With r2SCAN+rVV10, we obtain for the reaction O-AlMe(OiPr)* + NH3 → O-AlMe(NH2)* + iPrOH (co-reactant's ligand exchange; following O-H* + AlMe2(OiPr) → O-AlMe(OiPr)* + CH4; the grafted Al is bonded to one O and one OH of the surface) on (101)-oriented alpha-cristobalite SiO$_{2}$ with a silanol number of 4.9 OH/nm2 (all single silanols) (in-plane supercell area of 1.63 nm²) a lower bound on the transition state's imaginary frequency of 437 cm-1. With r2SCAN+rVV10, we obtain for the etch step (*Si)(*SiH)2SiH + H2O(g) + H2O(g) → (*SiH)2SiH(OH) + *SiH + H2O(g) (H2O breaking the Si-Si back bond, with a second H2O as the proton's relay) on H/Si(110) at a coverage of one H on every top-layer Si atom (simulation cell of 1.25 nm²) (remark: the saddle covers only a later part of the step) a lower bound on the transition state's imaginary frequency of 210 cm-1.